clean TiN(100) surface, reaction [C6H6N]* + GaCl3 → Cl* + [C6H6N]GaCl2 at a full inhibitor layer of aniline (bound by aniline → C6H6N* + ½ H2; 4.5 per nm²), simulation cell cross-section 1.78 nm² by r2SCAN+rVV10 (remark: an unconfirmed saddle) → Bader charge on the reacting Ti atom in the transition state 1.91 e, Bader charge on the reacting N atom in the transition state -1.28 e, Bader charge on the reacting Ga atom in the transition state 1.58 e, Bader charge on the reacting Cl atom in the transition state -0.64 e